When the (10-10) surface of La3ZnAl3Si2 in P-62m (12.5 Å film) is calculated with DFT-LDA, the E$_{vac}$ − E$_F$ is 2.7 eV.

We ran DFT (PBEsol) on Ca$_3$Zn$_2$Cd$_2$ in Immm and found that its incompressibility is 37 GPa.

We ran HSE06 hybrid DFT on a thin film exposing the (001) face of Ni$_2$PtF$_8$ (thickness t ≈ 8 Å (ordered-cell indices), Br substitution at the outermost F sites) and found that its IP is 7.1 eV.

We ran rVV10 on a nanosheet of ZrVSe$_4$ in P2/m (1L) and found that its E$_{vac}$ − E$_F$ is 5.6 eV.